Calculated properties

| formula | case | functional | remark | vertical level above valence band of β-Ga2O3 (charge -1 to 0) [eV] | relaxation energy after the vertical transition (charge -1 to 0) [eV] | mass-weighted displacement ΔQ between the charge states (0/-1) [amu^½ Å] |
|---|---|---|---|---|---|---|
| H interstitial near the a-SiO2/β-Ga2O3(-201) interface | 0.1 Å into the β-Ga2O3 from interface 2, bonded to 1 O at charge +1, bonded to 1 Ga at charge -1 | HSE06 | one site in one model; a metastable level; the H stays a proton, with its electrons on the stack's own atoms; its depth differs with its charge; this method missed its lab check; includes rebonding | 0.62 | 2.22 | 8.7 |